Calculated properties

Experiment gives unstrained CuInSe2 (chalcopyrite, I-42d) a band gap of 1.04 eV (300 K). chalcopyrite CuInSe2 in I-42d (+5.4% shear strain between [001] and [100]) was studied in DFT-LDA, where its theoretical bandgap energy equals 0.00 eV.
Within DFT-LDA, MoMn4Ti in F-43m is found to have a theoretical bandgap energy of 0.00 eV.
Within HSE06 hybrid DFT, MoCr3Al2C2 in P3m1 (+1% biaxial strain in the (10-10) plane) is found to have a theoretical bandgap energy of 0.00 eV.
Measurements on LaPt5 (CaCu5 type, P6/mmm) find a band gap of 0 eV (a metal, no gap). LaPt5 in R3m was studied in rVV10, where its theoretical bandgap energy equals 0.00 eV.
AgCu3 in Pm-3m (cell parameters taken from Pt3Ag) was studied in N12-SX, where its theoretical bandgap energy equals 0.00 eV.
Within r2SCAN meta-GGA, WMoV9 in Cm (at 4.5 GPa) is found to have a theoretical bandgap energy of 0.00 eV.
In the lab, unstrained In2Te3 (α, F-43m) shows a band gap of 1.03 eV (300 K, indirect, optical). Bi2Te3-type In2Te3 in R-3m (+6.75% shear strain between [1-100] and [11-20]) was studied in HSE06+D3(BJ), where its theoretical bandgap energy equals 0.00 eV.
MgZnTe2O8 in P2 (on the lattice of MgZnW2O8) was studied in HSE06@PBE, where its theoretical bandgap energy equals 2.93 eV.